First-principles data

When Au2CaSiTe4 (#23) is calculated with r2SCAN+rVV10, the field gradient Vzz (Ca) is -2.40 ×10²¹ V/m², the field gradient's asymmetry (Ca) is 0.31, the quadrupole coupling size (Ca) is 2.37 MHz, the highest NQR line (Ca) is 0.503 MHz, the field gradient Vzz (Si) is 0.52 ×10²¹ V/m² and the field gradient's asymmetry (Si) is 0.58.

When ZrYSbO6 (#163) is calculated with DFT-r2SCAN, the field gradient Vzz (Y) is 0.30 ×10²¹ V/m², the field gradient's asymmetry (Y) is 0.00, the field gradient Vzz (Zr) is 8.08 ×10²¹ V/m², the field gradient's asymmetry (Zr) is 0.00, the quadrupole coupling size (Zr) is 34.4 MHz and the highest NQR line (Zr) is 10.3 MHz.

When Fe2Sr2Ge2C (#12) is calculated with DFT-r2SCAN, the field gradient Vzz (Sr) is -1.59 ×10²¹ V/m², the field gradient's asymmetry (Sr) is 0.70, the quadrupole coupling size (Sr) is 11.7 MHz, the highest NQR line (Sr) is 1.87 MHz, the field gradient Vzz (Fe) is -5.34 ×10²¹ V/m² and the field gradient's asymmetry (Fe) is 0.28.

When Sc7PS5 (Cmcm) is calculated with DFT-r2SCAN, the field gradient Vzz (P) is 3.99 ×10²¹ V/m² and the field gradient's asymmetry (P) is 0.58.

We ran DFT-r2SCAN on Cu2Sc5 (#15) and found that its field gradient Vzz (Cu) is -1.97 ×10²¹ V/m², its field gradient's asymmetry (Cu) is 0.33, its quadrupole coupling size (Cu) is 10.5 MHz and its highest NQR line (Cu) is 5.34 MHz.

When NiUC2 (#129) is calculated with DFT-r2SCAN, the field gradient Vzz (Ni) is -2.77 ×10²¹ V/m², the field gradient's asymmetry (Ni) is 0.00, the quadrupole coupling size (Ni) is 10.9 MHz and the highest NQR line (Ni) is 5.43 MHz.

We ran DFT-r2SCAN on In4Ni15Zr (#123) and found that its field gradient Vzz (Zr) is 1.34 ×10²¹ V/m², its field gradient's asymmetry (Zr) is 0.00, its quadrupole coupling size (Zr) is 5.69 MHz and its highest NQR line (Zr) is 1.71 MHz.

When NbAcBa2O6 (#148) is calculated with DFT-r2SCAN, the field gradient Vzz (Ba) is 7.60 ×10²¹ V/m², the field gradient's asymmetry (Ba) is 0.00, the quadrupole coupling size (Ba) is 43.4 MHz, the highest NQR line (Ba) is 21.7 MHz, the field gradient Vzz (Ac) is 25.3 ×10²¹ V/m² and the field gradient's asymmetry (Ac) is 0.00.

We ran DFT-r2SCAN on W3BC (Cmcm) and found that its field gradient Vzz (B) is 0.57 ×10²¹ V/m², its field gradient's asymmetry (B) is 0.76, its quadrupole coupling size (B) is 0.562 MHz, its highest NQR line (B) is 0.307 MHz, its field gradient Vzz (C) is -0.96 ×10²¹ V/m² and its field gradient's asymmetry (C) is 0.40.

We ran r2SCAN+rVV10 on CePbK2Br8 (#10) and found that its field gradient Vzz (K) is 1.14 ×10²¹ V/m², its field gradient's asymmetry (K) is 0.87, its quadrupole coupling size (K) is 1.66 MHz, its highest NQR line (K) is 0.928 MHz, its field gradient Vzz (Pb) is -34.4 ×10²¹ V/m² and its field gradient's asymmetry (Pb) is 0.25.

We ran DFT-r2SCAN on TaRu2Ba3O9 (#194) and found that its field gradient Vzz (Ru) is 14.9 ×10²¹ V/m², its field gradient's asymmetry (Ru) is 0.00, its quadrupole coupling size (Ru) is 166 MHz, its highest NQR line (Ru) is 49.9 MHz, its field gradient Vzz (Ta) is 3.78 ×10²¹ V/m² and its field gradient's asymmetry (Ta) is 0.00.

We ran DFT-r2SCAN on MoPaY2O8 (#65) and found that its field gradient Vzz (Y) is 3.70 ×10²¹ V/m², its field gradient's asymmetry (Y) is 0.16, its field gradient Vzz (Mo) is -4.50 ×10²¹ V/m², its field gradient's asymmetry (Mo) is 0.54, its quadrupole coupling size (Mo) is 2.40 MHz and its highest NQR line (Mo) is 0.684 MHz.

When K2Ca2WO6 (C2/m) is calculated with DFT-r2SCAN, the field gradient Vzz (K) is -3.90 ×10²¹ V/m², the field gradient's asymmetry (K) is 0.21, the quadrupole coupling size (K) is 5.69 MHz, the highest NQR line (K) is 2.87 MHz, the field gradient Vzz (Ca) is 3.15 ×10²¹ V/m² and the field gradient's asymmetry (Ca) is 0.08.

When In3Se2 (#43) is calculated with r2SCAN+rVV10, the field gradient Vzz (Se) is -4.19 ×10²¹ V/m² and the field gradient's asymmetry (Se) is 0.46.

We ran DFT-r2SCAN on KCoTiS3 (P21/m) and found that its field gradient Vzz (K) is -1.71 ×10²¹ V/m², its field gradient's asymmetry (K) is 0.46, its quadrupole coupling size (K) is 2.49 MHz, its highest NQR line (K) is 1.29 MHz, its field gradient Vzz (Co) is 2.31 ×10²¹ V/m² and its field gradient's asymmetry (Co) is 0.63.

We ran DFT-r2SCAN on Zn2CuHf (#63) and found that its field gradient Vzz (Hf) is -25.6 ×10²¹ V/m², its field gradient's asymmetry (Hf) is 0.39, its quadrupole coupling size (Hf) is 2089 MHz, its highest NQR line (Hf) is 441 MHz, its field gradient Vzz (Cu) is 3.41 ×10²¹ V/m² and its field gradient's asymmetry (Cu) is 0.40.

When Ni14MoTa (#123) is calculated with DFT-r2SCAN, the field gradient Vzz (Ta) is -1.73 ×10²¹ V/m², the field gradient's asymmetry (Ta) is 0.00, the quadrupole coupling size (Ta) is 132 MHz, the highest NQR line (Ta) is 28.3 MHz, the field gradient Vzz (Mo) is 1.31 ×10²¹ V/m² and the field gradient's asymmetry (Mo) is 0.00.

When RuCuCs2Cl6 (#164) is calculated with r2SCAN+rVV10, the field gradient Vzz (Cs) is 3.31 ×10²¹ V/m², the field gradient's asymmetry (Cs) is 0.00, the quadrupole coupling size (Cs) is 0.274 MHz, the highest NQR line (Cs) is 0.059 MHz, the field gradient Vzz (Cu) is 7.37 ×10²¹ V/m² and the field gradient's asymmetry (Cu) is 0.00.

We ran DFT-r2SCAN on FeNi2 (C2/m) and found that its field gradient Vzz (Fe) is -1.46 ×10²¹ V/m² and its field gradient's asymmetry (Fe) is 0.66.

We ran DFT-r2SCAN on WMoRuRh (Pmmm) and found that its field gradient Vzz (W) is 2.44 ×10²¹ V/m², its field gradient's asymmetry (W) is 0.85, its field gradient Vzz (Mo) is 2.26 ×10²¹ V/m², its field gradient's asymmetry (Mo) is 0.27, its quadrupole coupling size (Mo) is 1.20 MHz and its highest NQR line (Mo) is 0.355 MHz.

When RhMnCa2O6 (#12) is calculated with r2SCAN+U, the field gradient Vzz (Ca) is -2.82 ×10²¹ V/m², the field gradient's asymmetry (Ca) is 0.46, the quadrupole coupling size (Ca) is 2.78 MHz, the highest NQR line (Ca) is 0.583 MHz, the field gradient Vzz (Mn) is 0.19 ×10²¹ V/m² and the field gradient's asymmetry (Mn) is 0.30.

When Rh4BaSb2O12 (#87) is calculated with DFT-r2SCAN, the field gradient Vzz (Ba) is 11.9 ×10²¹ V/m², the field gradient's asymmetry (Ba) is 0.00, the quadrupole coupling size (Ba) is 67.7 MHz, the highest NQR line (Ba) is 33.9 MHz, the field gradient Vzz (Rh) is -4.38 ×10²¹ V/m² and the field gradient's asymmetry (Rh) is 0.99.

When Fe4WZr (#216) is calculated with DFT-r2SCAN, the field gradient Vzz (Zr) is 0.00 ×10²¹ V/m², the field gradient Vzz (W) is 0.00 ×10²¹ V/m², the field gradient Vzz (Fe) is -4.62 ×10²¹ V/m² and the field gradient's asymmetry (Fe) is 0.00.

We ran DFT-r2SCAN on NbTa2Hf (#71) and found that its field gradient Vzz (Hf) is 5.15 ×10²¹ V/m², its field gradient's asymmetry (Hf) is 0.77, its quadrupole coupling size (Hf) is 419 MHz, its highest NQR line (Hf) is 84.2 MHz, its field gradient Vzz (Ta) is 9.72 ×10²¹ V/m² and its field gradient's asymmetry (Ta) is 0.50.

When C5H4MnN2O5 (P21) is calculated with r2SCAN+rVV10, the field gradient Vzz (Mn) is 2.91 ×10²¹ V/m², the field gradient's asymmetry (Mn) is 0.45, the quadrupole coupling size (Mn) is 23.2 MHz and the highest NQR line (Mn) is 6.72 MHz.

We ran DFT-r2SCAN on Ir4Ni3V2 (#12) and found that its field gradient Vzz (V) is 1.71 ×10²¹ V/m², its field gradient's asymmetry (V) is 0.87, its quadrupole coupling size (V) is 2.16 MHz and its highest NQR line (V) is 0.425 MHz.

We ran DFT-r2SCAN on Rb3In3SnO8 (R-3m) and found that its field gradient Vzz (Rb) is -13.4 ×10²¹ V/m², its field gradient's asymmetry (Rb) is 0.41, its quadrupole coupling size (Rb) is 43.2 MHz, its highest NQR line (Rb) is 22.2 MHz, its field gradient Vzz (In) is 8.65 ×10²¹ V/m² and its field gradient's asymmetry (In) is 0.14.

When CaSb4O4(SO4)2(OH)2·2H2O (#15) is calculated with r2SCAN+rVV10, the field gradient Vzz (Ca) is -0.79 ×10²¹ V/m², the field gradient's asymmetry (Ca) is 0.68, the quadrupole coupling size (Ca) is 0.781 MHz, the highest NQR line (Ca) is 0.159 MHz, the field gradient Vzz (S) is 0.65 ×10²¹ V/m² and the field gradient's asymmetry (S) is 0.32.

We ran DFT-r2SCAN on Sn4ZnPd3Sr2 (#115) and found that its field gradient Vzz (Sr) is 2.27 ×10²¹ V/m², its field gradient's asymmetry (Sr) is 0.52, its quadrupole coupling size (Sr) is 16.7 MHz, its highest NQR line (Sr) is 2.73 MHz, its field gradient Vzz (Zn) is -1.11 ×10²¹ V/m² and its field gradient's asymmetry (Zn) is 0.00.

We ran DFT-r2SCAN on Mn2BaAsN2 (#2) and found that its field gradient Vzz (Ba) is -12.6 ×10²¹ V/m², its field gradient's asymmetry (Ba) is 0.82, its quadrupole coupling size (Ba) is 72.2 MHz, its highest NQR line (Ba) is 39.9 MHz, its field gradient Vzz (As) is -6.61 ×10²¹ V/m² and its field gradient's asymmetry (As) is 0.68.

When Sr8AsP3I4 (#166) is calculated with r2SCAN+rVV10, the field gradient Vzz (As) is 3.61 ×10²¹ V/m², the field gradient's asymmetry (As) is 0.00, the quadrupole coupling size (As) is 27.2 MHz, the highest NQR line (As) is 13.6 MHz, the field gradient Vzz (P) is 1.50 ×10²¹ V/m² and the field gradient's asymmetry (P) is 0.20.

We ran DFT-r2SCAN on Cr3WV (#63) and found that its field gradient Vzz (V) is 0.45 ×10²¹ V/m², its field gradient's asymmetry (V) is 0.07, its quadrupole coupling size (V) is 0.566 MHz, its highest NQR line (V) is 0.121 MHz, its field gradient Vzz (W) is 1.88 ×10²¹ V/m² and its field gradient's asymmetry (W) is 0.14.